Simulation summary

titanium orthosilicate (#65)
functional: GGA-PBEsol
remark: doubtful: it includes the strain energy of another functional's geometry
E_form: -2.9 eV/atom

Ge3Sn (P-4m2)
functional: r2SCAN+SOC
remark: doubtful
density of states within about 0.2 eV of the Fermi energy: 0.030 states/eV per atom

Pb2TiSnO6 (#25)
functional: LDA
theoretical bandgap: 2.4 eV

Mg2Cd2Se3Te (#25)
functional: GGA-PBE
E_form: -0.9 eV/atom